With r2SCAN, we obtain for monoclinic CsGaS3 in P21/c, no. 14 (remark: without LO-TO splitting) a highest Γ-point phonon frequency of 491 1/cm.